Q: What does DFT (LDA) give for the Re-Co-Pt compound Re₃Co₃Pt₂ in P6̄m2, #187?
A: The formation energy is -0.04 eV atom⁻¹.